formula  space group  theory  result
Na3Ga(PO4)2  P-1, triclinic  DFT-r2SCAN  elastic constant (C44) 26.2 GPa; elastic constant (C55) 38.5 GPa; elastic constant (C66) 24.5 GPa; elastic constant (C14) 1.9 GPa; elastic constant (C15) 9.9 GPa; elastic constant (C16) -7.6 GPa
CdGeAsP  Cc, monoclinic  DFT-r2SCAN  elastic constant (C46) -0.3 GPa
Ti3Ta2NbC6  C2/m  DFT-r2SCAN  elastic constant (C11) 584 GPa; elastic constant (C12) 144 GPa; elastic constant (C13) 157 GPa; elastic constant (C22) 587 GPa; elastic constant (C23) 158 GPa; elastic constant (C33) 557 GPa
C13H13CuN3O3  P21, monoclinic  r2SCAN+rVV10  elastic constant (C44) 6.1 GPa; elastic constant (C55) 5.7 GPa; elastic constant (C66) 5.6 GPa; elastic constant (C15) -3.0 GPa; elastic constant (C25) 1.1 GPa; elastic constant (C35) -7.5 GPa